Task: estimate the transition-state theory on rev-vdW-DF2//r²SCAN+rVV10 (no better than guessing on published processes) result for the initial uptake of tetrakis(dimethylamido)hafnium after the inhibitor bis(dimethylamino)dimethylsilane (100 Pa; a full layer wherever it stays) on uncovered TiN(100) compared with amorphous HfO2 having an OH density of 6.7 nm⁻² (P_prec = 10 Pa) (remark: this method missed its lab check on sticking probabilities; first steps on ideal surfaces, not a film's selectivity; one patch of a glass that a learned potential made; the limits are for a further step that takes 1 s or no time; this approach missed its lab check on selectivity; uptake on HfO2 is rough; uptake on TiN(100) is rough).
Answer: lower limit of log10 of the uptake rate on TiN(100) over that on HfO2 (150 °C) 12.8, lower limit of log10 of the uptake rate on TiN(100) over that on HfO2 (250 °C) 12.5, lower limit of log10 of the uptake rate on TiN(100) over that on HfO2 (350 °C) 12.3, upper limit of log10 of the uptake rate on TiN(100) over that on HfO2 (150 °C) 20.4, upper limit of log10 of the uptake rate on TiN(100) over that on HfO2 (250 °C) 18.7 and upper limit of log10 of the uptake rate on TiN(100) over that on HfO2 (350 °C) 17.5